First-principles data

- PSn2 (I41/amd), +2.25% equibiaxial strain in (001): GGA-PBEsol DOS near E_F (about ±0.2 eV) 0.391 states/eV per atom, ΔE vs. the undeformed cell 8.146 meV/atom, average in-plane stress (σ_xx + σ_yy)/2 (tensile > 0) 2.530 GPa
- LiTl3Ga3Bi (P4mm), +2.4% shear strain between [110] and [001]: GGA-PBEsol (remark: doubtful) DOS near E_F (about ±0.2 eV) 0.267 states/eV per atom
- hexagonal ReB2 (P63/mmc), at 2 GPa: r²SCAN DOS near E_F (about ±0.2 eV) 0.196 states/eV per atom, melting temperature T_m 2621 K; vs experiment: ReB2 (P63/mmc) at ambient pressure: melting point = 2400 °C
- PY (Fm-3m): LDA DOS near E_F (about ±0.2 eV) 0.115 states/eV per atom
- MoOS (P4/nmm): LDA DOS near E_F (about ±0.2 eV) 0.519 states/eV per atom
- BiHf6Sb (P-6m2): LDA DOS near E_F (about ±0.2 eV) 1.232 states/eV per atom
- AlCu (P4/mmm), -2.25% strain along [110], no Poisson relaxation: GGA-PBEsol DOS near E_F (about ±0.2 eV) 0.324 states/eV per atom, average Fermi velocity 9.161 10⁵ m/s, ΔE vs. the undeformed cell 5.269 meV/atom, stress along the uniaxial loading direction (positive for tension) -5.504 GPa
- NbP (F-43m): WC DOS near E_F (about ±0.2 eV) 1.042 states/eV per atom, average Fermi velocity 2.922 10⁵ m/s, total energy with respect to the I41md structure 1053 meV/atom
- MnAu2 (I4/mmm): vdW-DF-cx DOS near E_F (about ±0.2 eV) 0.306 states/eV per atom, average Fermi velocity 8.262 10⁵ m/s, spin polarization near E_F -2.56 %, maximum local spin moment 3.842 μB; vs experiment: ordered moment = 3.04 μB (tetragonal, for Mn, 290 K)
- rock-salt NNb: GGA-PBE DOS near E_F (about ±0.2 eV) 0.456 states/eV per atom, average Fermi velocity 8.639 10⁵ m/s
- AuNi2Sn (Fm-3m): LDA DOS near E_F (about ±0.2 eV) 0.496 states/eV per atom, average Fermi velocity 7.063 10⁵ m/s, Hill shear modulus 32.67 GPa, VRH-averaged elastic modulus E 92.69 GPa, C11 199.9 GPa, C12 184.9 GPa
- NbO6PbSr2 (P4/mmm): LAK DOS near E_F (about ±0.2 eV) 0.085 states/eV per atom
- HfPt2Se6 (P-3m1), -1% uniaxial strain along [1-100]: PBE+D3(BJ) DOS near E_F (about ±0.2 eV) 0.129 states/eV per atom, ΔE vs. the undeformed cell 0.801 meV/atom, stress along the uniaxial loading direction (positive for tension) -1.197 GPa
- Ga2InN4Y (I-4m2), constrained to the YSc2InN4 lattice: LDA (remark: doubtful) DOS near E_F (about ±0.2 eV) 0.046 states/eV per atom
- L21 CuRh2Sn, under biaxial strain of +3.6% in the (001) plane, other dimensions fixed: LDA DOS near E_F (about ±0.2 eV) 0.391 states/eV per atom, average Fermi velocity 5.153 10⁵ m/s, ΔE vs. the undeformed cell 46.83 meV/atom, average in-plane stress (σ_xx + σ_yy)/2 (tensile > 0) 13.72 GPa
- Sc2PBr (P4/mmm), at 12 GPa: RPBE DOS near E_F (about ±0.2 eV) 1.123 states/eV per atom, average Fermi velocity 2.788 10⁵ m/s